DFT results

## Zr3O4 (I-43d)
PBE results
E_form: -2.5 eV/atom

## Ba2CoInO5 (Imma)
r²SCAN+U results
maximum local magnetic moment: 2.70 μ_B
saturation magnetisation μ_0M_s: 0.00 T
energy by which FM order is favored over the best competing order: -170 meV per magnetic atom

## Be3VN3 (P-6m2)
r2SCAN results
magnetic moment per atom: 0.0 μB per atom

## Sr3OsN3 (P63/m)
r2SCAN results
computed E_gap: 0.1 eV

## Sc2MgH6 (P-3m1)
r2SCAN results
D_calc: 2.48 g/cm3
ΔE vs. competing phases: 35 meV/atom
cohesion energy: 3.20 eV/atom
DOS at EF: 0.32 per eV per atom

## MgRu2Sb (Fm-3m), metal: Mg
r2SCAN results
reduction limit V_red (vs. Mg): 0.20 V
Mg capacity of the first reduction step: 77 mAh/g
oxidative decomposition voltage relative to magnesium metal: 0.33 V
Mg capacity of the first oxidation step: 154 mAh/g

## Zr2Pt3Ga2 (P63/mmc)
PBE results
D_calc: 12.24 g/cm3
ΔE vs. competing phases: 50 meV/atom
cohesion energy: 5.83 eV/atom
DOS at EF: 0.65 per eV per atom

## YbPtIn (Pnma)
r2SCAN results
D_calc: 12.29 g/cm3
ΔE vs. competing phases: -55 meV/atom
cohesion energy: 4.40 eV/atom
DOS at EF: 0.85 per eV per atom